single Ag atom adsorbed on W(100) by r²SCAN+rVV10 (remark: this method missed its lab check on barriers; the slab's magnetism may be an artefact) → surface migration energy by the hopping mechanism, easiest direction 0.453 eV, hopping barrier in the direction with the second-lowest diffusion barrier 0.477 eV
the reaction Ni(CO)* → Ni* + CO* on Si-terminated NiSi2(111) precovered with 15.6 Ni per nm², 1.15 nm² cell by harmonic transition-state theory on optB88-vdW//rev-vdW-DF2 (remark: the same calculation in rev-vdW-DF2 missed its lab check on clean surfaces' barriers) → log₁₀ of the forward rate constant k_f (s⁻¹) at 200 °C 2.2, log₁₀ of the forward rate constant k_f (s⁻¹) at 300 °C 3.9, log₁₀ of the forward rate constant k_f (s⁻¹) at 400 °C 5.1, lg(k_rev/s⁻¹) at 300 °C, site-normalised, unit coverages 6.5
hydroxylated wurtzite ZnO(0001) with a bridging OH density of 5.6 × 10¹⁴ cm⁻², surface O atom (bonded to Zn, and to In of the adsorbate; 0.7 Å above the adsorbate-free surface's top heavy atom) beside the adsorbed product of the step O-H* + In(NMe2)3 → O-In(NMe2)2* + HNMe2, adsorption density 0.92 nm⁻² by r²SCAN ΔSCF on r²SCAN+rVV10 geometries (remark: its lab check passed, but had no case like this; the slab has an unscreened polarization field; the product may have lower forms) → O 1s core-level shift from the substrate line (final-state part only) -0.07 eV
4H-SiC in P63mc, S on C's site next to Ti on Si's site, 4H polytype, charge +2, C3v symmetry, atom: the defect's S, with 3 Si and 1 Ti as neighbours by DFT (r2SCAN) → on-site force constant along the stiffest axis (all other atoms fixed) 19.1 eV/Å², on-site IFC (intermediate axis, other atoms fixed) 18.8 eV/Å², smallest eigenvalue of the on-site force-constant matrix with all other atoms held fixed 16.1 eV/Å²
α-cristobalite SiO2(101) with 4.9 single silanols per nm², reaction O-H* + ScCp3 → O-Sc(C5H5)2* + CpH (first ligand exchange), 1.63 nm² cell by transition-state theory on HSE06-D3(BJ)//r²SCAN+rVV10 with a ωB97M-V cluster correction (remark: r2SCAN+rVV10 missed its lab check on barriers) → decadic logarithm of the unimolecular rate constant (s⁻¹) for reaction of the adsorbed complex at 100 °C 8.5, decadic logarithm of the unimolecular rate constant (s⁻¹) for reaction of the adsorbed complex at 200 °C 9.4, decadic logarithm of the unimolecular rate constant (s⁻¹) for reaction of the adsorbed complex at 300 °C 10.0, decadic logarithm of the unimolecular rate constant (s⁻¹) for reaction of the adsorbed complex at 400 °C 10.4
aqueous conversion of [Fe(C4H5NO4)(H2O)3]⁺ (distorted octahedral, sextet, ligand bound by 1 amine N and 2 carboxyl O) to [Fe(C4H6NO4)(OH)(H2O)2]⁺ (octahedral, sextet, ligand bound by 1 amine N and 2 carboxyl O, protonated at carboxyl O), balanced by liquid water; ligand, in any protonation state: iminodiacetate by ωB97M-V/SMD//B3LYP-D4 with no outer waters (remark: not checked against measurements) → standard free energy change ΔG° at 25 °C 18.2 kJ mol⁻¹
reaction Rh(cyclo[CH2CH2CHCHCH2CHCHCH])(acac)* → Rh(acac)* + cyclo[CH2CH2CHCHCH2CHCHCH]* on Rh(100), acac: acetylacetonate by harmonic transition-state theory on r²SCAN+rVV10//rev-vdW-DF2 (remark: the same calculation in rev-vdW-DF2 missed its lab check on barriers; only an estimate, as no saddle converged) → log₁₀ of the forward rate constant k_f (s⁻¹) at 200 °C 0.4, log₁₀ of the forward rate constant k_f (s⁻¹) at 300 °C 2.8, log₁₀ of the forward rate constant k_f (s⁻¹) at 400 °C 4.4, lg(k_rev/s⁻¹) at 300 °C, site-normalised, unit coverages -0.7
bare Cu(111), surface Cu atom (bonded to 9 Cu, and to N of the adsorbate; 0.2 Å above the adsorbate-free surface's top heavy atom; one of 2 alike) beside the adsorbed product of the step Ta(NMe2)5 → Ta(NMe2)4* + NMe2*, coverage 1.14 per nm² by r²SCAN on r²SCAN+rVV10 geometries (remark: the product may have lower forms) → initial-state Bader charge of Cu (no core hole) 0.17 e, Bader charge of Cu with the core hole (hole charge included) 0.67 e
hexagonal La2O3 in P-3m1, Al on La's site next to a vacancy of O, charge 0, at a 4-fold site of O, C1 but nearly Cs symmetry by PBEsol at r²SCAN's lattice → average distance between the defect Al atom and 3 neighboring O atoms 1.871 Å
molybdenum (110) (clean starting surface, added hydrogen coverage 21.5 nm⁻²), recoil ejection of MoH from the surface, outward normal recoil on the MoH moiety as a whole, bridging ligands shared with neighbours included, surface coordination 10 Mo-Mo/3 Mo-H/1 H-Mo, Mo 1.17 Å down from the highest atom, 0.84 nm² surface cell, 0 K by r²SCAN molecular dynamics (remark: not checked against measurements) → outward E_kin of Mo after escape (estimate for 10.29 eV recoil) 0.34 eV, outward E_kin of Mo after escape (estimate for 11.04 eV recoil) 1.16 eV, outward translational energy of desorbed MoH (estimated, 12.99 eV recoil) 2.70 eV
Br loss from MoBr4* to give MoBr3* and Br* on the Si-terminated (10-11) facet of hexagonal-phase MoSi2 by harmonic transition-state theory on rev-vdW-DF2 (remark: this method missed its lab check on barriers; the surface itself rearranges; it probably has a faster way to split) → log₁₀ of the forward rate constant k_f (s⁻¹) at 200 °C 11.1, log₁₀ of the forward rate constant k_f (s⁻¹) at 300 °C 11.4, log₁₀ of the forward rate constant k_f (s⁻¹) at 400 °C 11.6, lg(k_rev/s⁻¹) at 300 °C, site-normalised, unit coverages 6.7, log10 of the reactive sticking coefficient at 300 °C 0.0
Sr/Zr co-substituted wurtzite GaN with cation-site fractions of 12.5% Sr and 12.5% Zr, zero stress, single Ga36Sr6Zr6N48 SQS, lowest-energy unconstrained switching path found, 48 f.u. reversed by DFT-PBEsol (remark: not checked against measurements) → ferroelectric switching barrier 65.6 meV per formula unit